{"formula": "amorphous form of InGaZnO4", "case": "O atom (neighbours Ga at 1.80 Å (which has 4 O), Zn at 1.91 Å (4 O), In at 2.18 Å (5 O)), quenched sample no. 1, free of defects", "xc": "HSE06 ΔSCF on r2SCAN geometries", "remark": "not checked against measurements; a learned potential made the glass", "core-electron binding energy shift ΔCEBE of O 1s from the O mean in the defect-free film [eV]": 0.14}